scandium cesium molybdenum oxide (ScCsMo2O8) (P-3m1) / DFT-PBEsol / conduction-band effective mass: 1.10 m0